{"formula": "ZnCuO2", "sg": "P3m1", "case": "+2.25% shear, axes [1-100] and [0001]", "xc": "r2SCAN+D4", "average DOS within approximately ±0.4 eV of the Fermi level [states/eV per atom]": 0.683}